Within r²SCAN+rVV10//rev-vdW-DF2, the reaction HF* → F* + H* on Mo(110) precovered with 7.1 F per nm² (1.12 nm² cell) (remark: the same calculation in rev-vdW-DF2 missed its lab check on clean surfaces' barriers; any barrier to entering the layer is left out) is found to have a transition-state energy referenced to the vapor-phase reactant of -0.02 eV.

Rh(CH2CHCH2)3* → Rh(CH2CHCH2)2(CH2CHCH)* + H* on Rh(111) precovered with 12.7 H/nm² (supercell area of 1.57 nm²) was studied in optB88-vdW//rev-vdW-DF2 (remark: the same calculation in rev-vdW-DF2 missed its lab check on clean surfaces' barriers; any barrier to entering the layer is left out), where its transition-state energy referenced to the vapor-phase reactant equals -0.58 eV.

RuO4(ads) → RuO3(ads) + O(ads) on Ru(0001) at a Si precoverage of 11.8 nm⁻² (supercell area of 1.02 nm²) was studied in rev-vdW-DF2 (remark: this method missed its lab check on clean surfaces' barriers; the layer has a lower arrangement that the search missed; the barrier may be too high, as the path starts above the reactants' lowest state; the saddle has no imaginary mode on a rigid slab; the surface itself rearranges; the layer rearranges into a lower form than its reference), where its transition-state energy referenced to the vapor-phase reactant equals -8.25 eV.

Ir(acac)3* → Ir(acac)2* + acac* on Ir(111) (acac: acetylacetonate) was studied in RPBE//rev-vdW-DF2 (remark: the barrier may be far too high, as the path may not begin at the reactant's lowest pose; DFT didn't follow the whole path), where its transition-state energy referenced to the vapor-phase reactant equals 2.80 eV.